Al_Hf in an amorphous-HfO2 stack between TiN(001) electrodes carrying 5.2×10¹⁴ additional O per cm² (3.1 Å from the electrode's outer plane at interface 1, in the amorphous HfO2, at a site bonded to 1 N + 7 O, 8.6×10¹³ per cm²) was studied in LAK (remark: one site in one model; the defect moves or rebonds away from this site; includes a wider rearrangement of the stack; not checked against measurements), where its formation energy at the electrode's Fermi level (against fcc Al and hcp Hf) equals 1.69 eV. a single P-for-Cu substitution in the uppermost atomic plane of Cu(111) was studied in r²SCAN+rVV10 on rescaled rev-vdW-DF2 geometries (remark: the same calculation in rev-vdW-DF2 missed its lab check on pure metals), where its substitution energy (P taken from gaseous PH3 minus 3/2 H2, Cu returned to solid Cu) equals -1.06 eV and its segregation energy (from the like site 4.1 Å deep, negative if this site is favored) equals -1.01 eV.